* Hf2Co2Ir (space group P4/mbm): DFT (r2SCAN) density of states at the Fermi level with spin-orbit coupling 0.70 per eV per atom, cohesive energy Ec including the spin-orbit interaction 5.98 eV/atom
* rhombohedral SrScAu4Zn2 (space group No. 166): DFT (r2SCAN) density of states at the Fermi level with spin-orbit coupling 0.39 per eV per atom
* monoclinic La8RuAu2 (space group No. 12): DFT (r2SCAN) density of states at the Fermi level with spin-orbit coupling 0.96 per eV per atom
* tetragonal CaRhIrGa2 (space group No. 119): DFT (r2SCAN) density of states at the Fermi level with spin-orbit coupling 0.23 per eV per atom
* NiPtP (space group P21/m): DFT (r2SCAN) density of states at the Fermi level with spin-orbit coupling 0.34 per eV per atom, cohesive energy Ec including the spin-orbit interaction 4.80 eV/atom
* orthorhombic PuPtHg (space group No. 63): DFT (r2SCAN) density of states at the Fermi level with spin-orbit coupling 0.77 per eV per atom
* tetragonal ScPt2Zn (space group No. 123): DFT (r2SCAN) density of states at the Fermi level with spin-orbit coupling 0.23 per eV per atom, cohesive energy Ec including the spin-orbit interaction 4.95 eV/atom
* tetragonal Y3TaPd12 (space group No. 123): DFT (r2SCAN) density of states at the Fermi level with spin-orbit coupling 0.18 per eV per atom
* orthorhombic RbTl2TaTe4 (space group No. 23): r²SCAN+rVV10 density of states at the Fermi level with spin-orbit coupling 0.05 per eV per atom
* monoclinic CaMg3Au (space group No. 11): DFT (r2SCAN) density of states at the Fermi level with spin-orbit coupling 0.50 per eV per atom
* orthorhombic Ba3Mg4Au4 (space group No. 71): DFT (r2SCAN) density of states at the Fermi level with spin-orbit coupling 0.50 per eV per atom
* Sc2CoPt9 (space group P4/mmm): DFT (r2SCAN) density of states at the Fermi level with spin-orbit coupling 0.73 per eV per atom, cohesive energy Ec including the spin-orbit interaction 5.66 eV/atom
* tetragonal MnPt6Cu (space group No. 123): DFT (r2SCAN) density of states at the Fermi level with spin-orbit coupling 0.84 per eV per atom, cohesive energy Ec including the spin-orbit interaction 5.06 eV/atom
* LaAu2InGe (space group P4/nmm): DFT (r2SCAN) density of states at the Fermi level with spin-orbit coupling 0.34 per eV per atom
* orthorhombic In13Sn3 (space group No. 38): DFT (r2SCAN) density of states at the Fermi level with spin-orbit coupling 0.45 per eV per atom
* tetragonal Pt8Zn (space group No. 139): DFT (r2SCAN) density of states at the Fermi level with spin-orbit coupling 0.98 per eV per atom, cohesive energy Ec including the spin-orbit interaction 4.91 eV/atom